{"formula": "HfCp(NMe2)3 adsorbed on amorphous HfO2 with 6.7 OH per nm²", "case": "molecular adsorption, coverage 0.84 nm⁻²", "xc": "rev-vdW-DF2//r2SCAN+rVV10", "remark": "not checked against measurements; one small patch, and a learned potential made the glass; at best metastable, as a reacted form is lower in r2SCAN+rVV10; a bond of the surface opens", "E_ads (negative for stable adsorption) [eV]": -1.25}
{"formula": "substitutionally doped 2H-WS2 (P63/mmc, Nb on W, site fraction 12.5%, N_Nb = 2.3×10²¹ cm⁻³)", "case": "bulk layered structure, periodically repeated neutral impurities, r2SCAN+rVV10 lattice of the pure host, spin-orbit coupling not included", "xc": "LAK on r2SCAN+rVV10 geometries", "remark": "not checked against measurements", "number of free holes per dopant atom": 1}
{"formula": "Mo_4/NH-TiN(111) (full NH layer on the next N sites)", "case": "most favorable stacked or standing-up configuration", "xc": "r2SCAN+rVV10", "remark": "an idealized termination", "shortest Mo-Mo distance in the cluster [Å]": 2.41, "closest contact with a surface N atom [Å]": 2.03, "cluster net charge from Bader analysis [e]": 2.35, "Σm_Hirshfeld over the cluster atoms (spin only) [Bohr magnetons]": 0.0, "binding energy of the cluster to the surface, relative to the free cluster in the same frozen geometry (positive if bound) [eV]": 7.96}
{"formula": "CH3NH2(a) → CH2NH2(a) + H(a) on the Al-terminated (100) face of RuAl", "xc": "rev-vdW-DF2", "C-H bond length in the transition state (breaking bond) [Å]": 1.47, "transition-state imaginary-mode wavenumber with immobile slab atoms, sign dropped [cm⁻¹]": 1337, "net Bader charge of the adsorbate at the transition state [e]": -0.64, "change in forward activation energy on including zero-point energy [eV]": -0.18}
{"formula": "free-standing ZrO2 slab (parent phase: monoclinic P21/c, orientation: (010), cation layers: 6)", "case": "O → 2 F substitution, 1 per 27 Å² on each side", "xc": "r2SCAN+rVV10", "remark": "the same calculation in HSE06 missed its lab check; the k-mesh can miss a band edge", "ionisation energy from the bulk band edge (mean of both faces) [eV]": 8.25}
{"formula": "amorphous In-Ga-Zn oxide (In:Ga:Zn = 1:2:1)", "case": "Ga atom (with a share of the trapped electrons; neighbours O at 1.83, 1.86 and 1.89 Å; nearest metal In at 2.70 Å; 4.4 Å from the defect) at interstitial H (charge -1; as a hydroxyl; nearest metals In at 2.6 Å, Ga at 2.6 Å, In at 2.6 Å, Ga at 2.9 Å and Ga at 3.3 Å)", "xc": "HSE06 on r2SCAN geometries", "remark": "such values missed their lab check; a learned potential made the glass; metals trap two of the electrons, and in HSE06 such forms are almost never as stable as charge +1; includes a lasting rearrangement of the glass", "C_Q(⁷¹Ga) [MHz]": -9.5, "EFG asymmetry parameter η": 0.48}
{"formula": "amorphous Ga-Zn-O with Ga:Zn = 5:1", "case": "O atom (bonded to 2 Ga and 1 Zn; 3.55 Å from the defect) at interstitial H (charge -1; as H on metal; nearest metals Ga at 1.5 Å, Ga at 1.8 Å, Ga at 3.0 Å, Ga at 3.1 Å and Ga at 3.2 Å)", "xc": "r2SCAN", "remark": "not checked against measurements; a learned potential made the glass; usually not the lowest form at this charge; without the cell's charged background, about 0.2 eV higher per unit of positive charge; with the core hole its sign may differ", "O 1s binding energy shift without final-state effects, relative to the O average in the defect-free film [eV]": -0.51, "initial-state chemical shift of the O 1s XPS binding energy from the same atom's defect-free value [eV]": -0.30}
{"formula": "gas-phase ion-pair formation e⁻ + SeMe(SH) → Se(SH)⁻ + CH3⁺ + e⁻", "xc": "ωB97M-V//ωB97X-D3(BJ)", "remark": "not checked against measurements", "thermodynamic energy threshold E_thr at 0 K [eV]": 10.19}
{"formula": "clean (110) facet of W", "case": "reaction HfCl4 → HfCl3* + Cl* at a full inhibitor layer of diethyl sulfide (bound by Et2S → C2H5S* + C2H5*; 2.7 per nm²), less one molecule per cell,, supercell area of 1.48 nm²", "xc": "optB88-vdW//r2SCAN+rVV10", "remark": "not checked against measurements", "transition-state energy referenced to the reactants at infinite separation [eV]": -1.93, "ΔE‡ (from the adsorbed state) [eV]": 0.35, "increase in TS energy caused by the inhibitor, relative to the uninhibited surface, each at its best site [eV]": 0.52, "reaction energy to the adsorbed products, relative to the separated reactants [eV]": -2.01}
{"formula": "GaN(0001), with three F for every four top Ga atoms", "case": "reaction Ga(CH3)* + F* + CH4(g) → Ga(CH3)2* + HF(g) at a top Ga atom (originally bonded to 3 N and 3 F), 1.40 nm² cell", "xc": "RPBE//r2SCAN+rVV10", "remark": "not checked against measurements; a state may be metastable; the polar slab has an unscreened field", "ΔE_uptake of the ligand [eV]": 2.96}
{"formula": "a Si dangling bond (backed by two N and one O) with added H near the interface of Si4O5N2 on Si(001)", "case": "4.1 Å into the amorphous Si4O5N2 from interface 1", "xc": "r2SCAN", "remark": "one site in one model; a lower structure may be missing; not checked against measurements", "passivation reaction energy referenced to molecular H2 (EF at Si mid-gap, negative = exothermic) [eV]": -0.63}
{"formula": "orthorhombic V3CP", "sg": "Cmcm", "case": "r2SCAN-optimized geometry with lattice parameters a < c < b", "xc": "LAK + Boltzmann transport with a constant relaxation time", "remark": "the same calculation in r2SCAN missed its lab check on Hall coefficients for a constant mean free path; so anisotropic that a polycrystal's value can lie far from the mean", "low-field ordinary Hall constant at 295 K for a field applied along the a direction (positive if hole-like) [×10⁻¹⁰ m³/C]": -4.58, "ordinary Hall coefficient for B ∥ b and ωcτ ≪ 1 at 295 K (RH < 0 for electrons) [×10⁻¹⁰ m³/C]": -1.91, "ordinary Hall coefficient R0 in the low-field limit (T = 295 K, H ∥ c, negative for electrons) [×10⁻¹⁰ m³/C]": -1.43, "ordinary Hall coefficient R0 in the weak-field limit at 295 K, averaged over directions (negative for electron-like carriers) [×10⁻¹⁰ m³/C]": -2.64}